Computed values

CrMoO4 (Cmm2) by r²SCAN → cell volume per atom 10 Å^3/atom
ZrNb3C4 (R-3m), (01-12) face, top layer a half-occupied layer of ZrNb, then 2 C by r²SCAN → electron work function 2.5 eV
TlLaGeSe4 (Pbca), self-localized electron by r2SCAN+rVV10 (remark: no self-trapped carrier was found) → polaron self-trapping energy 0.00 eV
InGaO3 II, Cl-on-O substitution (Cl_{O}), 4f site at (1/3, 2/3, 0.09) by r2SCAN with HSE06 band edges → trap level E_t − E_v (+/0) 3.25 eV, trap depth E_c − E_t (+/0) 0.02 eV
C (Fd-3m), interstitial Mn (Mn_{i}) by HSE06 → emission bandwidth at 300 K for electron capture by a center of charge +1 0.39 eV
Ba3CaRu2O9 (P-3m1), (01-12) face, top layer a half-occupied layer of O, then BaRu, from the bulk band edges by HSE06 → E_vac − E_VBM 5.5 eV
Hf3NbC2N2 (R-3m), (0001) face, top layer a half-occupied layer of Hf, then N by r²SCAN → electron work function 4.2 eV
SrMgAu2Ga (I-4m2), (112) surface, ending in Au over SrMgGa by r²SCAN → surface energy γ 0.7 J/m^2
Li3SmSb2 (P-3m1), Sm vacancy, in the growth that favours it most by r2SCAN with HSE06 band edges (remark: further charges may be stable) → defect formation energy with E_F halfway between the VBM and CBM 1.45 eV
NaPbBiO3 (P2_1/m) by r2SCAN+rVV10 → χ (monolayer) 1.91 eV, layer thickness between outermost atomic planes 2.76 Å, center-to-center distance between adjacent layers in the bulk 5.95 Å, minimum interatomic separation between neighbouring layers 3.72 Å
Ga2GeO5 (Cmcm), interstitial O by r2SCAN with HSE06 band edges → number of unpaired electrons per defect of charge +3 1, number of unpaired electrons per defect of charge +1 1, number of unpaired electrons per defect of charge 0 0.00, number of unpaired electrons per defect of charge -2 0.00
polar orthorhombic ZrO2, Zr vacancy (V_{Zr}), growth conditions giving the lowest defect formation energy by r2SCAN with HSE06 band edges (remark: further charges may be stable) → formation energy (charge +2, Fermi level at VBM) 5.06 eV, formation energy (charge +1, Fermi level at VBM) 5.34 eV, formation energy (charge 0, Fermi level at VBM) 6.72 eV, formation energy (charge -1, Fermi level at VBM) 8.09 eV, formation energy (charge -2, Fermi level at VBM) 9.85 eV, formation energy (charge -4, Fermi level at VBM) 13.50 eV
CaCuRhO4 (Imma), (101) face, top layer a half-occupied layer of Cu, then Ca by r²SCAN → surface energy γ 1.0 J/m^2
Ru2Ge3 (P-4c2), (001) surface, ending in half a plane of RuGe2 over Ru by r²SCAN → theoretical surface gap 0.00 eV
YMgTl (P-62m), (10-10) face, top layer Mg, then YMgTl by r²SCAN → electron work function 3.4 eV
Ba2SrAs4 (Fdd2), Si-on-As substitution (Si_{As}), 16b site (0.08, 0, 0.01) by HSE06 → trap level E_t − E_v (+/0) 0.28 eV, trap depth E_c − E_t (+/0) 0.90 eV, trap level E_t − E_v (0/−) 0.75 eV, trap depth E_c − E_t (0/−) 0.43 eV